crystal  space group  theory  result
C9H7CrO3  P-1  r2SCAN+rVV10  effective mass of holes at an angle of 24° to [101] 40 m0; effective mass of holes at an angle of 8° to [11−1] 50 m0
Al1 Co1 Ta1  P-62m  r2SCAN meta-GGA  calculated band gap 0.00 eV
C$_{19}$H$_{12}$ClN$_{5}$O$_{2}$S  P-1  r2SCAN+rVV10  calculated band gap 1.79 eV
PbAlBrCl4  C2/m  r2SCAN+rVV10  in-plane conduction-band effective mass 0.52 m0; m*$_{DOS}$ (electrons) 4.6 m0; effective density of states in the conduction band at room temperature 2.5e+20 per cm³; energy difference between the first and second conduction bands 0.07 eV; hole effective mass m$_{h}$* 2.0 m0; hole mass m$_{h}$ along the layers 1.7 m0